First-principles data

r²SCAN+U run on TiCr₂O₅ (space group Cmcm, orthorhombic) finished: effective density of valence states at 300 K = 2.8e+19 per cm³, distance to the next valence band of its spin = 0.03 eV, distance to the valence top of the other spin = 1.97 eV
r²SCAN+U+rVV10 run on β-K2SO4-type rubidium tetrachlorocobaltate(II) finished: effective density of valence states at 300 K = 2.4e+20 per cm³, distance to the next valence band of its spin = 0.00 eV, distance to the valence top of the other spin = 0.07 eV
DFT-r2SCAN run on AmPO₄ (space group P2₁/c, monoclinic) finished: effective density of valence states at 300 K = 7.3e+20 per cm³, distance to the next valence band of its spin = 0.00 eV, distance to the valence top of the other spin = 1.89 eV
DFT-r2SCAN run on BeEuH₄ (space group Pnma, orthorhombic) finished: effective density of valence states at 300 K = 1.7e+21 per cm³, distance to the next valence band of its spin = 0.00 eV
r²SCAN+U run on SnCrF₄ (space group C2/c, monoclinic) finished: effective density of valence states at 300 K = 1.4e+20 per cm³, distance to the next valence band of its spin = 0.13 eV, distance to the valence top of the other spin = 1.88 eV
r²SCAN+U run on UPbNa₂Br₈ (space group P2/m, monoclinic) finished: effective density of valence states at 300 K = 7.7e+19 per cm³, distance to the next valence band of its spin = 0.41 eV, distance to the valence top of the other spin = 0.02 eV
DFT-r2SCAN run on LiNpSe2 (space group R-3m) finished: effective density of valence states at 300 K = 2.7e+19 per cm³, distance to the next valence band of its spin = 0.18 eV, distance to the valence top of the other spin = 1.69 eV
r²SCAN+U run on Re₃FeLa₅O₁₆ (space group P1̄, triclinic) finished: effective density of valence states at 300 K = 1.2e+20 per cm³, distance to the next valence band of its spin = 0.10 eV, distance to the valence top of the other spin = 0.27 eV
r²SCAN+U run on CoRbAsF₆ (space group P1, triclinic) finished: effective density of valence states at 300 K = 5.8e+20 per cm³, distance to the next valence band of its spin = 0.12 eV, distance to the valence top of the other spin = 0.73 eV
r²SCAN+U+rVV10 run on MnDyCsCl₆ (space group P312, trigonal) finished: effective density of valence states at 300 K = 7.4e+20 per cm³, distance to the next valence band of its spin = 0.00 eV, distance to the valence top of the other spin = 1.05 eV
r²SCAN+U+rVV10 run on VNa₂KBr₆ (space group R3, rhombohedral) finished: effective density of valence states at 300 K = 5.8e+20 per cm³, distance to the next valence band of its spin = 0.06 eV, distance to the valence top of the other spin = 0.41 eV
r²SCAN+U run on CrCoLa₂O₆ (space group P2₁/c, monoclinic) finished: effective density of valence states at 300 K = 1.2e+20 per cm³, distance to the next valence band of its spin = 0.00 eV, distance to the valence top of the other spin = 0.95 eV
r²SCAN+U run on SrCoS₂O₈ (space group R3̄, rhombohedral) finished: effective density of valence states at 300 K = 8.1e+20 per cm³, distance to the next valence band of its spin = 0.03 eV, distance to the valence top of the other spin = 0.22 eV
r²SCAN+U run on MoTl₂F₆ (space group P3̄m1, trigonal) finished: effective density of valence states at 300 K = 1.4e+21 per cm³, distance to the next valence band of its spin = 0.00 eV, distance to the valence top of the other spin = 1.57 eV
DFT-r2SCAN run on TiK₃F₈ (space group Cmcm, orthorhombic) finished: effective density of valence states at 300 K = 7.1e+20 per cm³, distance to the next valence band of its spin = 0.06 eV, distance to the valence top of the other spin = 0.46 eV
r²SCAN+U+rVV10 run on MoCs₂BrCl₆ (space group P1̄, triclinic) finished: effective density of valence states at 300 K = 6.4e+19 per cm³, distance to the next valence band of its spin = 0.01 eV, distance to the valence top of the other spin = 0.09 eV
r²SCAN+U+rVV10 run on Na2MnBr6 (space group P21/c) finished: effective density of valence states at 300 K = 1.1e+20 per cm³, distance to the next valence band of its spin = 0.00 eV, distance to the valence top of the other spin = 0.09 eV
r²SCAN+U run on Li6MnFe2O6 (space group C2/m) finished: effective density of valence states at 300 K = 1.3e+21 per cm³, distance to the next valence band of its spin = 0.00 eV, distance to the valence top of the other spin = 0.82 eV
r²SCAN+U+rVV10 run on FeSeCl₇ (space group P1, triclinic) finished: effective density of valence states at 300 K = 4.9e+20 per cm³, distance to the next valence band of its spin = 0.00 eV, distance to the valence top of the other spin = 0.01 eV
r²SCAN+rVV10 run on TiLa₃Se₆ (space group Cmc2₁, orthorhombic) finished: effective density of valence states at 300 K = 6.8e+20 per cm³, distance to the next valence band of its spin = 0.00 eV, distance to the valence top of the other spin = 1.44 eV
DFT-r2SCAN run on CuPdP2O7 (space group C2/c) finished: effective density of valence states at 300 K = 2e+20 per cm³, distance to the next valence band of its spin = 0.01 eV, distance to the valence top of the other spin = 0.05 eV
r²SCAN+U run on WO₅P (space group Pna2₁, orthorhombic) finished: effective density of valence states at 300 K = 2.1e+20 per cm³, distance to the next valence band of its spin = 0.00 eV, distance to the valence top of the other spin = 2.05 eV
DFT-r2SCAN run on Eu₂BaSi₃O₁₀ (space group P2₁/m, monoclinic) finished: effective density of valence states at 300 K = 6.5e+20 per cm³, distance to the next valence band of its spin = 0.00 eV, distance to the valence top of the other spin = 0.47 eV
r²SCAN+U run on TiLiSi₂O₆ pyroxene finished: effective density of valence states at 300 K = 9.2e+20 per cm³, distance to the next valence band of its spin = 0.02 eV, distance to the valence top of the other spin = 2.98 eV